DFT results

Crystal, Space group, Functional, Phonon-limited resistivity at 300 K [μΩ cm]
HfNb3C4, Pm-3m, r²SCAN, 25.2